- otherwise H-covered Si(001)-2×1, band of the bend of SiH bonded to three Si (the lower in wavenumber of 2 such; one mode per cell) at the reacting site after the step BH3(g) → BH2* + H* (at neighbouring atoms of two dimers in one row (bare Si and bare Si)), 2.4 nm² cell: GGA-PBEsol (remark: not checked against measurements; the product may have lower forms; rough, from few k-points) infrared intensity (per cell, summed over both in-plane directions) 140 km/mol
- (101)-oriented alpha-cristobalite SiO2 with 4.9 Q3 Si-OH surface sites per nm², band of the antisymmetric deformation of CH3 bonded to C (2 modes per cell) at the reacting site after the step O-H* + Hf(MeCp)2Me(OMe) → O-Hf(MeCp)Me(OMe)* + MeCpH, 1.6 nm² cell: GGA-PBEsol (remark: not checked against measurements; the product may have lower forms) infrared intensity (per cell, field normal to the surface) 6.1 km/mol
- a-InGaZnO4 with 6.9 surface OH sites per nm², band of the antisymmetric Si-Cl stretch of Cl bonded to Si (3 modes per cell) at the reacting site before the step O-Si(SiCl3)Cl2* + H2O → O-Si(SiCl3)Cl(OH)* + HCl (earlier: Si2Cl6 binds at O-H and loses Cl as HCl; SiCl3 = trichlorosilyl), 1.2 nm² cell: r²SCAN+rVV10 (remark: not checked against measurements; one small patch, and a learned potential made the glass) infrared intensity (per cell, field normal to the surface) 56 km/mol
- β-Si3N4(0001) with 6.0 NH2 and 6.0 NH per nm², band of the twist of NH2 bonded to Hf and Si (the higher in wavenumber of 2 such; one mode per cell) at the reacting site after the step N-H* + N-HfCl3* → (N)2HfCl2* + HCl (earlier: HfCl4 binds at N-H and loses Cl as HCl), 1.5 nm² cell: rev-vdW-DF2 (remark: not checked against measurements; the product may have lower forms) infrared intensity (per cell, field normal to the surface) 6.4 km/mol
- surface-hydroxylated α-Al2O3(1-102) with both non-bridging (4.1 nm⁻²) and bridging (4.1 nm⁻²) OH, band of the O-H stretch of hydrogen-bonded OH bonded to three Al (the highest in wavenumber of 3 such; one mode per cell) at the reacting site after the step O-H* + SiMe3(NMe2) → O-SiMe3* + HNMe2, 1.2 nm² cell: GGA-PBEsol (remark: not checked against measurements; the product may have lower forms; rough, from few k-points) infrared intensity (per cell, summed over both in-plane directions) 2000 km/mol
- hydroxylated monoclinic HfO2(-111), with 2.3 terminal OH and 2.3 bridging OH per nm², band of the O-H stretch of OH bonded to two Hf (one mode per cell) at the reacting site after the step O-H* + O-MoO2Cl* → (O)2MoO2* + HCl (earlier: MoO2Cl2 binds at O-H and loses Cl as HCl), 1.3 nm² cell: r²SCAN+rVV10 (remark: not checked against measurements; other bonds also changed, which the equation doesn't show; the product may have lower forms) infrared intensity (per cell, field normal to the surface) 34 km/mol